Calculated properties

transition-state theory with Eckart tunneling on r²SCAN-D4//ωB97X-D3(BJ) gives the metathesis reaction Si(OCH$_3$)$_4$ + Zn(C$_2$H$_5$)$_2$ → Si(CH$_2$CH$_3$)(OCH$_3$)$_3$ + Zn(C$_2$H$_5$)(CH$_3$O) in the gas phase (remark: not checked against measurements) a log10 of the bimolecular rate constant in cm³/(molecule·s) at 100 °C (high-pressure limit) of -27.5, a log10 of the bimolecular rate constant in cm³/(molecule·s) at 200 °C (high-pressure limit) of -25.2, a log10 of the bimolecular rate constant in cm³/(molecule·s) at 300 °C (high-pressure limit) of -23.7 and a log10 of the bimolecular rate constant in cm³/(molecule·s) at 400 °C (high-pressure limit) of -22.6.

transition-state theory with Eckart tunneling on PBE0-D3(BJ)//ωB97X-D3(BJ) gives the gas-phase protolysis TaF5 + CH3C(O)OH → Ta(CH3C(O)O)F4 + HF (remark: the same calculation in ωB97M-V missed its lab check on rates; overstated, as the saddle lies below the reactants) a log10 of the bimolecular rate constant in cm³/(molecule·s) at 100 °C (high-pressure limit) of -13.6, a log10 of the bimolecular rate constant in cm³/(molecule·s) at 200 °C (high-pressure limit) of -13.9, a log10 of the bimolecular rate constant in cm³/(molecule·s) at 300 °C (high-pressure limit) of -14.0 and a log10 of the bimolecular rate constant in cm³/(molecule·s) at 400 °C (high-pressure limit) of -14.1.

transition-state theory with Eckart tunneling on PBE0-D3(BJ)//ωB97X-D3(BJ) predicts that the gas-phase protolysis RhCp(CO)2 + PH$_3$ → Rh(PH$_2$)(CO)$_2$ + CpH (remark: the same calculation in ωB97M-V missed its lab check on rates) has a log10 of the bimolecular rate constant in cm³/(molecule·s) at 100 °C (high-pressure limit) of -26.3, a log10 of the bimolecular rate constant in cm³/(molecule·s) at 200 °C (high-pressure limit) of -22.6, a log10 of the bimolecular rate constant in cm³/(molecule·s) at 300 °C (high-pressure limit) of -20.8 and a log10 of the bimolecular rate constant in cm³/(molecule·s) at 400 °C (high-pressure limit) of -19.7.

transition-state theory with Eckart tunneling on PBE0-D3(BJ)//ωB97X-D3(BJ) gives the metathesis reaction Nb(CH$_3$)$_3$F$_2$ + Al(CH$_3$)$_3$ → Nb(CH$_3$)$_4$F + Al(CH$_3$)$_2$F in the gas phase (remark: not checked against measurements) a log10 of the bimolecular rate constant in cm³/(molecule·s) at 100 °C (high-pressure limit) of -17.9, a log10 of the bimolecular rate constant in cm³/(molecule·s) at 200 °C (high-pressure limit) of -17.3, a log10 of the bimolecular rate constant in cm³/(molecule·s) at 300 °C (high-pressure limit) of -16.8 and a log10 of the bimolecular rate constant in cm³/(molecule·s) at 400 °C (high-pressure limit) of -16.5.

transition-state theory with Eckart tunneling on PBE0-D3(BJ)//ωB97X-D3(BJ) predicts that the gas-phase oxidative addition Ir(EtCp)(CO) + NH3 → IrH(EtCp)(NH2)(CO) (remark: the same calculation in ωB97M-V missed its lab check on rates; needs a change of spin, so may be far slower; overstated, as the saddle lies below the reactants; may be far slower at low pressure; strong spin-orbit coupling is left out) has a log₁₀ k$_∞$ at 100 °C (singlet PES, k$_∞$ in cm³ molec⁻¹ s⁻¹) of -9.3, a log₁₀ k$_∞$ at 200 °C (singlet PES, k$_∞$ in cm³ molec⁻¹ s⁻¹) of -9.8, a log₁₀ k$_∞$ at 300 °C (singlet PES, k$_∞$ in cm³ molec⁻¹ s⁻¹) of -10.4 and a log₁₀ k$_∞$ at 400 °C (singlet PES, k$_∞$ in cm³ molec⁻¹ s⁻¹) of -10.9.

transition-state theory with Eckart tunneling on CCSD(T)//ωB97X-D3(BJ) gives the protolysis reaction TiF$_4$(g) + CH$_3$C(O)OH(g) → Ti(CH$_3$C(O)O)F$_3$(g) + HF(g) (remark: the same calculation in ωB97M-V missed its lab check on rates; its basis overbinds saddles with such heavy atoms, so the barrier is probably too low) a log10 of the bimolecular rate constant in cm³/(molecule·s) at 100 °C (high-pressure limit) of -15.9, a log10 of the bimolecular rate constant in cm³/(molecule·s) at 200 °C (high-pressure limit) of -15.5, a log10 of the bimolecular rate constant in cm³/(molecule·s) at 300 °C (high-pressure limit) of -15.3 and a log10 of the bimolecular rate constant in cm³/(molecule·s) at 400 °C (high-pressure limit) of -15.0.

transition-state theory with Eckart tunneling on PBE0-D3(BJ)//ωB97X-D3(BJ) (ωB97X-V for some structures) gives the gas-phase ligand exchange MoOCl4 + Al(N(CH3)2)3 → MoO(N(CH3)2)Cl3 + Al(N(CH3)2)2Cl (remark: not checked against measurements; in ωB97M-V at 300 °C it's limited by collisions, so only an upper bound; overstated, as the saddle lies below the reactants) a log10 of the bimolecular rate constant in cm³/(molecule·s) at 100 °C (high-pressure limit) of -9.7, a log10 of the bimolecular rate constant in cm³/(molecule·s) at 200 °C (high-pressure limit) of -9.6, a log10 of the bimolecular rate constant in cm³/(molecule·s) at 300 °C (high-pressure limit) of -9.6 and a log10 of the bimolecular rate constant in cm³/(molecule·s) at 400 °C (high-pressure limit) of -10.0.

transition-state theory with Eckart tunneling on PBE0-D3(BJ)//ωB97X-D3(BJ) gives the reaction of WOF$_4$ with Si$_2$Cl$_6$ to form WO(SiCl$_3$)F$_3$ and SiCl$_3$F in the gas phase (remark: not checked against measurements) a log10 of the bimolecular rate constant in cm³/(molecule·s) at 100 °C (high-pressure limit) of -39.0, a log10 of the bimolecular rate constant in cm³/(molecule·s) at 200 °C (high-pressure limit) of -34.1, a log10 of the bimolecular rate constant in cm³/(molecule·s) at 300 °C (high-pressure limit) of -30.8 and a log10 of the bimolecular rate constant in cm³/(molecule·s) at 400 °C (high-pressure limit) of -28.4.

transition-state theory with Eckart tunneling on CCSD(T)//ωB97X-D3(BJ) gives the metathesis reaction AlF$_3$ + SiH(CH$_3$)$_3$ → AlHF$_2$ + SiF(CH$_3$)$_3$ in the gas phase (remark: not checked against measurements) a log10 of the bimolecular rate constant in cm³/(molecule·s) at 100 °C (high-pressure limit) of -17.3, a log10 of the bimolecular rate constant in cm³/(molecule·s) at 200 °C (high-pressure limit) of -16.7, a log10 of the bimolecular rate constant in cm³/(molecule·s) at 300 °C (high-pressure limit) of -16.2 and a log10 of the bimolecular rate constant in cm³/(molecule·s) at 400 °C (high-pressure limit) of -15.9.

transition-state theory with Eckart tunneling on PBE0-D3(BJ)//ωB97X-D3(BJ) gives the gas-phase protolysis Ta(CH3)3ClI + HI → Ta(CH3)3I2 + HCl (remark: the same calculation in ωB97M-V missed its lab check on rates) a log10 of the bimolecular rate constant in cm³/(molecule·s) at 100 °C (high-pressure limit) of -21.4, a log10 of the bimolecular rate constant in cm³/(molecule·s) at 200 °C (high-pressure limit) of -19.8, a log10 of the bimolecular rate constant in cm³/(molecule·s) at 300 °C (high-pressure limit) of -18.7 and a log10 of the bimolecular rate constant in cm³/(molecule·s) at 400 °C (high-pressure limit) of -17.9.

transition-state theory with Eckart tunneling on CCSD(T)//ωB97X-D3(BJ) gives the metathesis reaction SnCl$_4$ + GeH$_4$ → SnHCl$_3$ + GeH$_3$Cl in the gas phase (remark: not checked against measurements; its basis overbinds saddles with such heavy atoms, so the barrier is probably too low) a log10 of the bimolecular rate constant in cm³/(molecule·s) at 100 °C (high-pressure limit) of -33.9, a log10 of the bimolecular rate constant in cm³/(molecule·s) at 200 °C (high-pressure limit) of -29.4, a log10 of the bimolecular rate constant in cm³/(molecule·s) at 300 °C (high-pressure limit) of -26.4 and a log10 of the bimolecular rate constant in cm³/(molecule·s) at 400 °C (high-pressure limit) of -24.3.

transition-state theory with Eckart tunneling on PBE0-D3(BJ)//ωB97X-D3(BJ) gives the gas-phase protolysis WH3F3 + H2 → WH4F2 + HF (remark: the same calculation in ωB97M-V missed its lab check on rates) a log10 of the bimolecular rate constant in cm³/(molecule·s) at 100 °C (high-pressure limit) of -27.6, a log10 of the bimolecular rate constant in cm³/(molecule·s) at 200 °C (high-pressure limit) of -24.3, a log10 of the bimolecular rate constant in cm³/(molecule·s) at 300 °C (high-pressure limit) of -22.2 and a log10 of the bimolecular rate constant in cm³/(molecule·s) at 400 °C (high-pressure limit) of -20.7.

transition-state theory with Eckart tunneling on ωB97M-V//ωB97X-D3(BJ) gives the homogeneous gas-phase step Ir(Me-amd)(CO)$_2$ + NH$_2$ ⟶ Ir(CH$_3$NC(CH$_3$)NCH$_2$)(CO)$_2$ + NH$_3$, with Me-amd = N,N'-dimethylacetamidinate (Me-amd: N,N'-dimethylacetamidinate) (remark: not checked against measurements; overstated, as the saddle lies below the reactants) a log10 of the bimolecular rate constant in cm³/(molecule·s) at 100 °C (high-pressure limit) of -13.6, a log10 of the bimolecular rate constant in cm³/(molecule·s) at 200 °C (high-pressure limit) of -13.8, a log10 of the bimolecular rate constant in cm³/(molecule·s) at 300 °C (high-pressure limit) of -13.9 and a log10 of the bimolecular rate constant in cm³/(molecule·s) at 400 °C (high-pressure limit) of -13.9.

transition-state theory with Eckart tunneling on PW6B95-D3(BJ)//ωB97X-D3(BJ) predicts that the gas-phase ligand exchange InHCl2 + SiH4 → InH2Cl + SiH3Cl (remark: not checked against measurements) has a log10 of the bimolecular rate constant in cm³/(molecule·s) at 100 °C (high-pressure limit) of -23.9, a log10 of the bimolecular rate constant in cm³/(molecule·s) at 200 °C (high-pressure limit) of -21.6, a log10 of the bimolecular rate constant in cm³/(molecule·s) at 300 °C (high-pressure limit) of -20.1 and a log10 of the bimolecular rate constant in cm³/(molecule·s) at 400 °C (high-pressure limit) of -19.0.

transition-state theory with Eckart tunneling on PBE0-D3(BJ)//ωB97X-D3(BJ) predicts that the protolytic elimination of HCl from MoCl$_4$ + H$_2$O$_2$ to form Mo(OOH)Cl$_3$ in the gas phase (remark: the same calculation in ωB97M-V missed its lab check on rates) has a log10 of the bimolecular rate constant in cm³/(molecule·s) at 100 °C (high-pressure limit) of -15.1, a log10 of the bimolecular rate constant in cm³/(molecule·s) at 200 °C (high-pressure limit) of -14.8, a log10 of the bimolecular rate constant in cm³/(molecule·s) at 300 °C (high-pressure limit) of -14.6 and a log10 of the bimolecular rate constant in cm³/(molecule·s) at 400 °C (high-pressure limit) of -14.5.

transition-state theory with Eckart tunneling on PW6B95-D3(BJ)//ωB97X-D3(BJ) predicts that the metathesis reaction SiHCl$_3$ + SiH$_4$ → SiH$_2$Cl$_2$ + SiH$_3$Cl in the gas phase (remark: not checked against measurements) has a log10 of the bimolecular rate constant in cm³/(molecule·s) at 100 °C (high-pressure limit) of -38.0, a log10 of the bimolecular rate constant in cm³/(molecule·s) at 200 °C (high-pressure limit) of -32.7, a log10 of the bimolecular rate constant in cm³/(molecule·s) at 300 °C (high-pressure limit) of -29.1 and a log10 of the bimolecular rate constant in cm³/(molecule·s) at 400 °C (high-pressure limit) of -26.6.